Compound	Case	Method	Remark	Result
isolated slab with 5 metal-atom layers built from bulk ferroelectric Pca21 Hf0.5Zr0.5O2 in the (111) orientation	polar along c, Hf and Zr ordered in alternate layers, after adsorption of 1 NH3 on each face of the 45 Å² cell	r2SCAN+rVV10	not checked against measurements	mean metal–NH3 distance for NH3 bonded to 1 metal atom at the positive polar face 2.32 Å; average Bader charge of NH3 coordinated to 1 cation on the positively polarized surface 0.07 e; avg. O bond length (O CN = 2, positive polar face) 2.05 Å; mean Bader charge of 2-coordinate oxygen at the positively polarised face -1.31 e; avg. O bond length (O CN = 3, positive polar face) 2.13 Å; mean Bader charge of 3-coordinate oxygen at the positively polarised face -1.33 e
free-standing brookite TiO2(100) slab with 6 cation layers	hkl in the 9.2 × 5.4 × 5.1 Å cell setting, 1 NH3/28 Å² adsorbed on each face	r2SCAN+rVV10	not checked against measurements	mean metal–ligand bond length of surface NH3 species attached to 1 metal centre 2.21 Å; average Bader charge of surface NH3 bonded to 1 cation 0.09 e; mean d(M–O_2c) at the surface 1.86 Å; ⟨q_Bader⟩ of surface O_2c -1.12 e; mean d(M–O_3c) at the surface 1.95 Å; ⟨q_Bader⟩ of surface O_3c -1.17 e
unsupported 5-cation-layer HfO2 (111) slab cleaved from the monoclinic P21/c phase	adsorbate density 1 NH3/49 Å² on each face	r2SCAN+rVV10	not checked against measurements	mean metal–ligand bond length of surface NH3 species attached to 1 metal centre 2.30 Å; average Bader charge of surface NH3 bonded to 1 cation 0.08 e; mean d(M–O_2c) at the surface 2.02 Å; ⟨q_Bader⟩ of surface O_2c -1.29 e; mean d(M–O_3c) at the surface 2.14 Å; ⟨q_Bader⟩ of surface O_3c -1.33 e